Computed values

ordered CuIn₀.₅Al₀.₅S₂ (space group I4̄, No. 82), copper antisite on the indium site by r2SCAN with HSE06 band edges -> unpaired electrons (charge 0) 2, unpaired electrons (charge -1) 1, unpaired electrons (charge -2) 0.00
CaAgScS3 (space group P21/m), N on S's site, site 2e at 0.57 0.25 0.37 by r2SCAN with HSE06 band edges -> transition level above valence band (0/-1) 0.02 eV, transition level below conduction band (0/-1) 1.54 eV
TiCr₂S₄(100) surface (space group C2/m, No. 12), top layer Cr, then 2 S by r2SCAN meta-GGA -> outer atoms move out from slab middle (Cr) -2.52 Å
Sr₀.₉₆₉Cr₀.₀₃₁O (space group Fm3̄m, No. 225), substitutionally disordered alloy by r2SCAN meta-GGA -> mean nearest neighbour distances (Sr–O) 2.58 Å, mean nearest neighbour distances (Cr–O) 2.44 Å
NiAgF₃(010) surface (space group Cmcm, No. 63), top layer Ag, then 2 F, from the bulk band edges by HSE06 hybrid DFT -> electron affinity 2.33 eV
ordered Hf₀.₅Ti₀.₅N (space group I4₁/amd, No. 141), neutral hafnium monovacancy, μ_Hf at the Hf-rich limit by r2SCAN meta-GGA -> formation energy 2.33 eV
β-gallia, sulfur–zirconium complex (S(O)–Zr(Ga)) by HSE06 hybrid DFT (remark: S_O–Zr_Ga(+5) may not be converged; the host may rearrange around S_O–Zr_Ga(+5); S_O(+4) may not be converged; the host may rearrange around S_O(+4)) -> binding energy (positive if they attract) (Fermi level at the host's own trapped hole's level) -1.49 eV
CdGa4Sb4Se (space group R3m), (01-120) surface, ending in CdGa4Sb4 over Se, from the bulk band edges by r2SCAN+rVV10 -> ionization potential 4.73 eV